Computed values

According to transition-state theory on r2SCAN+rVV10 (no better than guessing on published processes), the initial uptake of methylsilane with no inhibitor on Si0.5Ge0.5(100)-(2×1), with one H on each dimer atom versus amorphous SiO2 with 4.1 OH per nm² (precursor at 10 Pa) (remark: this method missed its lab check on sticking probabilities; first steps on ideal surfaces, not a film's selectivity; one patch of a glass that a learned potential made; the slab has a lower form; this approach missed its lab check on selectivity) has a log10 of the uptake rate on H-terminated SiGe over that on SiO2 (400 °C) of -4.4, a log10 of the uptake rate on H-terminated SiGe over that on SiO2 (500 °C) of -3.8 and a log10 of the uptake rate on H-terminated SiGe over that on SiO2 (600 °C) of -3.3.